First-principles data

Task: estimate the PBE+D3 result for the (11-20) face of Cd2AsBr (P3m1) (9.0 Å thin film).
Answer: ionization energy 5.14 eV

Task: estimate the DFT-PBE result for the (0001) face of beta-Ge3N4 (P63/m) (4.6 Å thin film).
Answer: ionization energy 6.07 eV

Q: What does MS2 give for a sheet of SnGeSe4?
A: The ionization energy is 5.91 eV.

Task: estimate the DFT-PBE result for the (001) face of B1 RbF (11.5 Å thin film).
Answer: ionization energy 5.66 eV

Task: estimate the PBE+D3 result for a free-standing 2D crystal of CdI2-type SnSe2 (2L).
Answer: ionization energy 5.94 eV

Task: estimate the HSE06@PBE result for the (010) face of GeSi2N4 (P21/m) (5.9 Å thin film).
Answer: ionization energy 7.00 eV

Q: What does DFT (LDA) give for a free-standing 2D crystal of CrSiTe3 (R-3) (2L)?
A: The ionization energy is 5.23 eV.

Task: estimate the DFT-PBEsol result for the (100) surface of MgAs2O6 (P42/mnm) (6.7 Å film).
Answer: ionization energy 8.35 eV

Q: What does DFT-r2SCAN give for the (11-20) face of CdSnTe3 (R3m) (8.9 Å thin film)?
A: The ionization energy is 5.00 eV.

Q: What does DFT-PBEsol give for the (100) face of GeSiO4 (Pmn21) (8.3 Å thin film)?
A: The ionization energy is 6.88 eV.

Task: estimate the PBE0@PBE result for the (11-20) face of CdZnS2 (P3m1) (3.9 Å thin film).
Answer: ionization energy 7.40 eV

Task: estimate the PBE0@PBE result for the (100) face of Ga3PAs2 (Imm2) (6.0 Å thin film).
Answer: ionization energy 5.90 eV

Task: estimate the SCAN result for the (100) face of Si3Ge2Sn (Imm2) (H-capped slab of thickness 8.1 Å).
Answer: ionization energy 4.67 eV

Task: estimate the DFT-PBE result for the (11-20) face of InGa2Al2As5 (R3m) (8.2 Å thin film).
Answer: ionization energy 5.10 eV

Task: estimate the WC result for the (110) face of K2BrI (P4/mmm) (8.9 Å thin film).
Answer: ionization energy 4.97 eV

Q: What does HSE03 give for the (010) surface of monoclinic HfO2 (P21/c) (10.4 Å film)?
A: The ionization energy is 4.53 eV.

Task: estimate the HSE06@PBE result for a free-standing 2D crystal of InTe (R3m) (2L).
Answer: ionization energy 5.29 eV

Q: What does r²SCAN+rVV10 give for the (11-20) face of GaBN2 (P3m1) (8.6 Å thin film)?
A: The ionization energy is 5.39 eV.

Q: What does LAK give for a free-standing 2D crystal of ZrSn3Se8 (P-3m1) (1L)?
A: The ionization energy is 6.44 eV.

Q: What does DFT-PBE give for the (110) face of Ge (I4/mmm) (H-capped slab of thickness 12.2 Å)?
A: The ionization energy is 4.38 eV.

Task: estimate the PBE+D3(BJ) result for a sheet of α-SnO (P4/nmm) (3 layers).
Answer: ionization energy 4.27 eV
Measurements on SnO (P4/nmm) find an ionisation energy of 4.65 eV (film, p-type, measured in air, photoelectron spectroscopy in air).

Q: What does DFT-PBEsol give for the (110) face of MgCdSe2 (I-42d) (6.4 Å thin film)?
A: The ionization energy is 5.88 eV.

Q: What does r²SCAN+rVV10 give for a free-standing 2D crystal of Bi2SbAsSeTe5 (Pm) (2L) (remark: doubtful)?
A: The ionization energy is 5.02 eV.

Task: estimate the DFT-PBE result for a free-standing 2D crystal of PbSnI2Br2.
Answer: ionization energy 6.25 eV